crystal, symmetry, method, result
Cu5La2Pd, P21/m, r²SCAN, mass density 8.14 g/cm^3; decomposition energy (negative if stable) 45 meV per atom; cohesive energy Ec 4.20 eV per atom; electronic DOS g(EF) 0.44 per eV per atom
K3NpO6, P21/c, r²SCAN, mass density 4.11 g/cm^3; decomposition energy (negative if stable) 121 meV per atom; cohesive energy Ec 4.46 eV per atom
Sc11VW12O48, P2/m, r²SCAN+U, mass density 6.98 g/cm^3; decomposition energy (negative if stable) 0 meV per atom
BaIn9Ir2, P6/mmm, r²SCAN+rVV10, mass density 8.80 g/cm^3; decomposition energy (negative if stable) -6 meV per atom; cohesive energy Ec 3.82 eV per atom; electronic DOS g(EF) 0.16 per eV per atom